DFT results

## Sr2IrCoSi2 in P-4m2, V_Si (q = 0), 24 atoms/cell
DFT-PBEsol results
density of states within about 0.4 eV of the Fermi energy: 0.674 states/eV per atom

## Sc5PdNi4 in P4/mmm, V_Ni (q = 0) (site 2 of 2), 40 atoms/cell
EV93 results
density of states within about 0.4 eV of the Fermi energy: 0.720 states/eV per atom

## La6In2NF in Fm-3m, Pb_In, sublattice concentration 1/8
DFT (r2SCAN) results
density of states within about 0.4 eV of the Fermi energy: 0.729 states/eV per atom

## RuSn2 in I4/mcm, Rh_Ru, sublattice concentration 1/8
DFT-PBEsol results
density of states within about 0.4 eV of the Fermi energy: 0.615 states/eV per atom

## HfWSi in Pnma
AM05 results
density of states within about 0.4 eV of the Fermi energy: 0.399 states/eV per atom

## HfPt4Se9Te in P3m1, neutral Pt vacancy (site 2 of 4), 45-atom cell
rVV10 results
density of states within about 0.4 eV of the Fermi energy: 0.343 states/eV per atom

## Au5Cu3Ni in Fmm2
DFT (r2SCAN) results
density of states within about 0.4 eV of the Fermi energy: 0.411 states/eV per atom

## MnIr3 in Pm-3m
DFT (r2SCAN) results
density of states within about 0.4 eV of the Fermi energy: 0.979 states/eV per atom
spin polarization near E_F: 55.60 %
maximum local spin moment: 3.303 μ_B

## NiCu3 in I4/mmm
hybrid DFT (HSE06) results
density of states within about 0.4 eV of the Fermi energy: 0.284 states/eV per atom

## Zr4AlGe7 in C2
HSE12s results
density of states within about 0.4 eV of the Fermi energy: 0.191 states/eV per atom

## layered LiMoO2 in R-3m, V_Li (q = 0), 28 atoms/cell
DFT-PBEsol results
remark: doubtful: a reported test of magnetic order or of stability may not show what is said of it
density of states within about 0.4 eV of the Fermi energy: 0.311 states/eV per atom

## ScZrZn2 in Fm-3m, Zn_Sc (q = 0), 32 atoms/cell
DFT-PBEsol results
density of states within about 0.4 eV of the Fermi energy: 0.768 states/eV per atom

## MgMoRh2 in P4/mmm
DFT-PBEsol results
density of states within about 0.4 eV of the Fermi energy: 0.657 states/eV per atom

## TiMo5Pt2 in P-4m2, H_i (q = 0), 32 atoms/cell
r2SCAN+D3(BJ)+SOC results
density of states within about 0.4 eV of the Fermi energy: 0.920 states/eV per atom

## Ca3Mg7Zn2 in R-3m, Ag_Zn, sublattice concentration 1/8
r2SCAN+SOC results
density of states within about 0.4 eV of the Fermi energy: 0.548 states/eV per atom

## CrAl5 in C2/c, Mo_Cr, sublattice concentration 1/6
DFT (LDA) results
density of states within about 0.4 eV of the Fermi energy: 0.354 states/eV per atom

## Ge2Si13C in Cm
DFT-PBEsol results
density of states within about 0.4 eV of the Fermi energy: 0.069 states/eV per atom

## Ti3MnPt12 in P4/mmm, V_Pt (q = 0) (site 3 of 5), 32 atoms/cell
DFT (r2SCAN) results
density of states within about 0.4 eV of the Fermi energy: 0.472 states/eV per atom
spin polarization near E_F: 8.31 %
net spin magnetization integrated over the cell: 9.902 μ_B
maximum local spin moment: 4.305 μ_B

## NiGa4Al in I4/mcm
DFT-PBEsol results
remark: doubtful
density of states within about 0.4 eV of the Fermi energy: 0.221 states/eV per atom

## MnSeF in P3m1
DFT (LDA) results
density of states within about 0.4 eV of the Fermi energy: 0.440 states/eV per atom
spin polarization near E_F: 59.38 %
maximum local spin moment: 3.967 μ_B

## BaSrAl4 in F-43m, V_Ba (q = 0), 24 atoms/cell
DFT-PBEsol results
density of states within about 0.4 eV of the Fermi energy: 0.539 states/eV per atom

## Zr3Ti2NbSn2Pb in Amm2
OFR2 results
density of states within about 0.4 eV of the Fermi energy: 0.711 states/eV per atom

## Cu3AsS4 in P-43m, Mo_As, sublattice concentration 1/4
hybrid DFT (HSE06) results
remark: doubtful: a missing or small moment may come from starting with too little spin, or none
density of states within about 0.4 eV of the Fermi energy: 0.244 states/eV per atom

## HfZr2NbZn8 in Cm, V_Zn (q = 0) (site 3 of 4), 36 atoms/cell
r2SCAN+SOC results
density of states within about 0.4 eV of the Fermi energy: 0.892 states/eV per atom